Calculations on kesterite copper zinc tin sulfide (uniaxially strained by -3% along [001]) with PBEsol+D3(BJ) yield a ΔE vs. the undeformed cell of 2.700 meV/atom and a uniaxial stress σ (positive in tension) of -1.418 GPa.

Calculations on Al₄PdNiRu₄ (Amm2) (uniaxial ε_[001] = -1.5%, ε_⊥ = 0) with MACE-MPA-0 (machine-learned potential) yield a ΔE vs. the undeformed cell of 2.365 meV/atom and a uniaxial stress σ (positive in tension) of -3.814 GPa.

Calculations on GeS₂ (germanium(IV) sulfide) (P3₁21) ((0001) plane strained biaxially by +1.5%) with PBEsol yield a ΔE vs. the undeformed cell of 1.814 meV/atom and an average in-plane normal stress (+ tensile, − compressive) of 0.833 GPa.

Calculations on Ga2At3 (I41/amd) (+1.5% biaxial strain in the (110) plane) with SCAN+rVV10 yield a ΔE vs. the undeformed cell of 0.995 meV/atom and an average in-plane normal stress (+ tensile, − compressive) of 0.427 GPa.